Calculated properties

DFT-LDA run on Mo3Au in Fm-3m finished: volume = 15.5 Å³ per atom
vdW-DF-C09 run on hexagonal TaNbP2 in P-6m2 finished: calculated band gap = 0.00 eV
DFT (PBEsol) run on trigonal PtAg2 in P-3m1 finished: resistivity at 300 K = 3.2 μΩ cm
DFT-LDA run on ZrV2C3 in I4/mmm finished: density of states within about 0.2 eV of the Fermi level = 0.551 states/eV per atom
DFT (PBEsol) run on PdAuSnSb in P3m1 finished: lattice constant a = 4.216 Å, lattice constant c = 5.538 Å, density = 10.59 g/cm³, mean distance to the nearest neighbour = 2.752 Å
PET-OMAD-S (machine-learned potential) run on tetragonal MgZn2Se3 in I-4m2 finished: bulk modulus = 56 GPa
DFT (r2SCAN) run on cubic NaAu2Sb in Fm-3m finished: calculated band gap = 0.00 eV
WC run on rhombohedral NaNCO in R3m, +1.2% biaxial strain in the (0001) plane finished: energy relative to the unstrained cell = 0.235 meV/atom, mean in-plane stress, positive in tension = 0.428 GPa